{"compound": "6H-ZnS", "system": "neutral native Zn interstitial (Zn_{i}), S-rich case, periodic cell with 36 atoms", "method": "DFT (PBE)", "formation energy [eV]": 4.53}
{"compound": "MgS", "space_group": "P63mc", "method": "DFT (PBEsol)", "lattice constant a [Å]": 4.003, "lattice constant c [Å]": 26.02}
{"compound": "AlScGaN3 (110)", "space_group": "I4mm", "system": "6.5 Å thick film", "method": "DFT (PBE)", "electron affinity [eV]": 2.62}
{"compound": "C15 HfNi2", "space_group": "Fd-3m", "method": "optB86b-vdW", "density of states within about 0.4 eV of the Fermi level [states/eV per atom]": 0.753}
{"compound": "ordered Si2.5Ge0.5N4", "space_group": "Pm", "method": "r2SCAN meta-GGA", "energy of mixing from Ge3N4 and Si3N4 in the P63/m structure [meV/atom]": 10.57}
{"compound": "Mg6SeTe5 (10-10)", "space_group": "P-3m1", "system": "3.6 Å thick film", "method": "revPBE", "electron affinity [eV]": 3.63}
{"compound": "GeCSi6", "space_group": "Cm", "method": "PET-OMat-S (machine-learned potential)", "formation energy [eV/atom]": 0.16}
{"compound": "TiMo (010)", "space_group": "Cmmm", "system": "16.4 Å thick film", "method": "r2SCAN meta-GGA", "surface energy [J/m2]": 2.33}